DFT results

- BaSrPd4Ge2 (No. 187): r2SCAN stiffness matrix element C11 132 GPa, stiffness matrix element C12 73.9 GPa, stiffness matrix element C13 34.7 GPa, stiffness matrix element C33 91.5 GPa, stiffness matrix element C44 14.6 GPa
- GaRuSbO6 (P42nm): r2SCAN stiffness matrix element C11 293 GPa, stiffness matrix element C12 196 GPa, stiffness matrix element C13 160 GPa, stiffness matrix element C33 491 GPa, stiffness matrix element C44 124 GPa, stiffness matrix element C66 217 GPa
- Ti2VC2 (No. 63): r2SCAN stiffness matrix element C44 156 GPa, stiffness matrix element C55 126 GPa, stiffness matrix element C66 165 GPa
- AgGaSiS4 (No. 82): r2SCAN stiffness matrix element C11 65.6 GPa, stiffness matrix element C12 23.5 GPa, stiffness matrix element C13 39.4 GPa, stiffness matrix element C33 61.4 GPa, stiffness matrix element C44 27.7 GPa, stiffness matrix element C66 22.9 GPa